DFT results

HSE06 gives substitutional F on the O site (F<sub>O</sub>) in monoclinic Bi<sub>2</sub>(SeO<sub>3</sub>)<sub>2</sub>(SeO<sub>4</sub>) (space group C2/c) (site 8f at 0.21 0.4 0.02) a charge-state transition level (+/0) referenced to the VBM of 2.39 eV, a charge-state transition level (+/0) under the CBM of 2.60 eV, a charge-state transition level (0/−) referenced to the VBM of 3.11 eV and a charge-state transition level (0/−) under the CBM of 1.88 eV. DD-RSH-CAM predicts that substitutional Cl on the O site (Cl<sub>O</sub>) in β-Y<sub>2</sub>Si<sub>2</sub>O<sub>7</sub> (site 2c at 0 0 0.5) (remark: further charges may be stable) has a charge-state transition level (+/−) referenced to the VBM of 7.50 eV and a charge-state transition level (+/−) under the CBM of 1.13 eV. PBE0 gives the C-vacancy pair (C<sub>Si</sub>–V<sub>O</sub>) in quartz (SiO<sub>2</sub>) (space group P3<sub>2</sub>21) a charge-state transition level (−/2−) referenced to the VBM of 7.97 eV. HSE06 predicts that substitutional F on the S site (F<sub>S</sub>) in monoclinic ordered ZnTe<sub>0.5</sub>S<sub>0.5</sub> (space group Cm) (site 2a at 0.92 0 0.28) has a charge-state transition level (+/−) referenced to the VBM of 1.43 eV and a charge-state transition level (+/−) under the CBM of 0.67 eV. r2SCAN with HSE06 band edges predicts that a Si-site vacancy (V<sub>Si</sub>) in breyite (CaSiO<sub>3</sub>) (space group P-1) (site 2i at 0.27 0.77 0.98) (remark: further charges may be stable) has a charge-state transition level (−/2−) referenced to the VBM of 3.66 eV, a charge-state transition level (−/2−) under the CBM of 2.93 eV, a charge-state transition level (2−/3−) referenced to the VBM of 4.13 eV, a charge-state transition level (2−/3−) under the CBM of 2.47 eV, a charge-state transition level (3−/4−) referenced to the VBM of 4.31 eV and a charge-state transition level (3−/4−) under the CBM of 2.28 eV. HSE06 gives the Be-vacancy pair (Be<sub>Al</sub>–V<sub>As</sub>) in zinc-blende AlAs (space group F-43m) (remark: the host may rearrange around Be_Al–v_As(-2)) a charge-state transition level (−/2−) referenced to the VBM of 1.96 eV and a charge-state transition level (−/2−) under the CBM of 0.13 eV. DD-RSH-CAM gives substitutional Pm on the Sm site (Pm<sub>Sm</sub>) in tetragonal BaSm<sub>2</sub>PtO<sub>5</sub> (space group P4/mbm) (remark: 4f levels left out) a charge-state transition level (0/−) referenced to the VBM of 4.07 eV and a charge-state transition level (0/−) under the CBM of 0.78 eV. HSE06 predicts that F on S's site in MgCd4S5 (space group R3m) (site 3a at 0 0 0.35) (remark: further charges may be stable) has a charge-state transition level (+/−) referenced to the VBM of 2.31 eV and a charge-state transition level (+/−) under the CBM of 0.08 eV.